Computed values

compound  space group  case  functional  remark  result
CH2C(C)C(C)CH2* on O-precovered Ru(0001), 3.9 O nm⁻²  -  in-plane cell area 1.02 nm²  RPBE//rev-vdW-DF2  the same calculation in rev-vdW-DF2 missed its lab check on clean surfaces; the layer rearranges into a higher form than its reference, and a lower one may exist  formation energy ΔEf with respect to gaseous CH4 and H2 8.53 eV; shift in adsorption energy vs. the clean surface (positive if weaker) 1.01 eV
Mo(HI)N/β-Mo2N(001) (mixed Mo/N termination)  -  -  r2SCAN+rVV10//rev-vdW-DF2  the same calculation in rev-vdW-DF2 missed its lab check  formation energy ΔEf with respect to solid molybdenum and gaseous HI, NH3 and H2 0.35 eV
CF3C(O)CC(CF3)O adsorbed on Cu(111)  -  -  optB88-vdW//rev-vdW-DF2  the same calculation in rev-vdW-DF2 missed its lab check  E_f (vs. H2O(g), CH4(g), HF(g), H2(g)) 9.56 eV
AlClI3 adsorbed on Al/Sc-terminated Al3Sc(111)  -  -  optB88-vdW//rev-vdW-DF2  the same calculation in rev-vdW-DF2 missed its lab check; some starts fell apart, so it may be short-lived  formation energy ΔEf with respect to solid aluminum and gaseous HCl, HI and H2 -6.62 eV
AlH(N(CH3)3) on the Al/Co-terminated CoAl(110) surface  -  -  RPBE//rev-vdW-DF2  the same calculation in rev-vdW-DF2 missed its lab check  formation energy ΔEf with respect to solid aluminum and gaseous CH4, NH3 and H2 1.59 eV
interstitial F in amorphous In-Ga-Zn oxide (In:Ga:Zn = 1:4:1)  -  at a site where it rests at charge -1 as a fluoride ion, with F bonded to Ga at 2.02 Å, In at 2.11 Å, Fermi level at the conduction band minimum, against ½F2  HSE06 hybrid DFT  a learned potential made the glass; not checked against measurements; one site in one model  defect formation energy, q = -1 -3.49 eV
oxygen interstitial in a-InGaZnO4  -  at a site where it rests at charge 0 as a peroxide ion, with O bonded to Zn at 1.95 Å, Zn at 2.06 Å, and O bonded to Ga at 1.90 Å, In at 2.32 Å, Fermi level at the conduction band minimum, against ½O2  DD-PBE0  a learned potential made the glass; not checked against measurements, and a related check on crystals missed; a single hole may be bound too weakly; one site in one model  defect formation energy, q = -1 0.37 eV
CCHCHCHO on Mo(321)  -  -  RPBE//rev-vdW-DF2  the same calculation in rev-vdW-DF2 missed its lab check  ΔE_form with CH4, H2O and H2 gases as the energy reference 4.34 eV
VN  P-6m2  neutral N vacancy (Vac_N), rich limits from the elemental reference phases or the onset of spontaneous vacancy formation, neglecting secondary compound phases  RPBE on r2SCAN geometries  not checked against measurements  formation energy under V-rich conditions 1.02 eV; formation energy under N-rich conditions 2.97 eV
CH3CH(CH2)OH on W(110)  -  -  optB88-vdW//rev-vdW-DF2  the same calculation in rev-vdW-DF2 missed its lab check  ΔE_form with CH4, H2O and H2 gases as the energy reference 1.26 eV
SiBrCl2* on Si-terminated TaSi2(10-12)  -  -  rev-vdW-DF2  this method missed its lab check; some starts fell apart, so it may be short-lived  E_f (vs. HCl(g), SiH4(g), HBr(g), H2(g)) -3.39 eV
an O vacancy in amorphous In-Ga oxide (In:Ga = 2:1)  -  mean over 10 sites with 2 In + 1 Ga around the O site, Fermi level at the conduction band minimum, against ½O2  HSE06 hybrid DFT  a learned potential made the glass; not checked against measurements; some of its traps are shallow in r2SCAN, and may ionise in a larger cell  defect formation energy, q = 0 3.48 eV